K₂MnF₄ [Fmmm], keeping the Rb₂MnF₄ lattice by HSE06 hybrid DFT => largest atomic spin magnetic moment 4.625 Bohr magnetons; vs experiment: unstrained K2MnF4 (K2NiF4 type, I4/mmm): ordered moment = 4.54 μB (single crystal, for Mn, 4.2 K, neutron scattering)
Cs₂LiCrH₆ [P-3m1], spins antiparallel between neighbouring (10-11) planes by revTPSS => largest atomic spin magnetic moment 2.932 Bohr magnetons